DFT results

* tetragonal Co3Si (I4/mcm, No. 140): r2SCAN worst-axis ρ_0λ 18.2 ×10⁻¹⁶ Ω m², current spin polarisation P -6 %
* Ti3Pd2Zn (Pmmm): r2SCAN worst-axis ρ_0λ 12.6 ×10⁻¹⁶ Ω m²